Computed values

Within r²SCAN+D3(BJ), In substituting for Ta (next to 6 S) in TaWS3Se (space group P1) (1 in 4) (remark: doubtful: the cells may differ in a second way, such as a distortion that only some of them made, so their differences needn't come from the stated change) is found to have a density of states within about 0.4 eV of the Fermi energy of 0.385 states/eV per atom.
Within r²SCAN+rVV10, the point defect Mo_Mn in L12 MnNi3 (1-in-8 replacement) is found to have a density of states within about 0.4 eV of the Fermi energy of 0.632 states/eV per atom, a spin polarization near EF of -16.59 %, a net spin magnetic moment per cell of 39.57 μ_B and a largest atomic spin magnetic moment of 3.680 μ_B.
The point defect Ag_Au in V5Au (space group #65) (1-in-4 replacement) was studied in HSE06, where its density of states within about 0.4 eV of the Fermi energy equals 0.619 states/eV per atom.
The point defect Ga_Sn (4-fold site) in Pt2AgSn4 (space group #166) (1-in-16 replacement) was studied in r²SCAN+SOC, where its density of states within about 0.4 eV of the Fermi energy equals 0.338 states/eV per atom.
Within PBEsol, Pb substituting for Sb in PdNiSb (space group F-43m) (1 in 8) is found to have a density of states within about 0.4 eV of the Fermi energy of 0.684 states/eV per atom.
Within mBEEF, the point defect Nb_Ta (site 1 of 3) in Ta5Al3 (space group #65) (1-in-20 replacement) is found to have a density of states within about 0.4 eV of the Fermi energy of 0.611 states/eV per atom.
NiAs-type ScTe (space group P63/mmc) was studied in HSE12s, where its density of states within about 0.4 eV of the Fermi energy equals 0.540 states/eV per atom.
Ti4AgGa3 (space group #123) was studied in r²SCAN, where its density of states within about 0.4 eV of the Fermi energy equals 0.771 states/eV per atom.
Within HISS, Nb4VW3 (space group Cmmm) is found to have a density of states within about 0.4 eV of the Fermi energy of 0.764 states/eV per atom and an enthalpy of mixing ΔH_mix from the Cmmm end members V5W3 and Nb5W3 of 39.22 meV atom⁻¹.
Within r²SCAN+rVV10, Cu4ZnSn (space group #216) is found to have a density of states within about 0.4 eV of the Fermi energy of 0.242 states/eV per atom.
Within optB88-vdW, Sc5Te3 (space group #162) is found to have a density of states within about 0.4 eV of the Fermi energy of 0.919 states/eV per atom.
CsUAuTe3 (space group #63) was studied in r²SCAN, where its density of states within about 0.4 eV of the Fermi energy equals 0.324 states/eV per atom, its spin polarization near EF equals 89.43 % and its largest atomic spin magnetic moment equals 2.221 μ_B.
Hf2ZrFe4Ge4 (space group #12) was studied in PBEsol, where its density of states within about 0.4 eV of the Fermi energy equals 0.862 states/eV per atom, its spin polarization near EF equals -33.44 % and its largest atomic spin magnetic moment equals 1.368 μ_B.
The point defect Sc_Ti (12-fold site) in Ti2As (space group #157) (1-in-18 replacement) was studied in OFR2, where its density of states within about 0.4 eV of the Fermi energy equals 0.864 states/eV per atom.
Within r²SCAN+SOC, the point defect Ta_Nb in TiNb2V2B6 (space group #65) (1-in-8 replacement) is found to have a density of states within about 0.4 eV of the Fermi energy of 0.245 states/eV per atom.
The point defect Si_Sb in Au2Sb (space group #194) (1-in-8 replacement) was studied in HSE06, where its density of states within about 0.4 eV of the Fermi energy equals 0.308 states/eV per atom.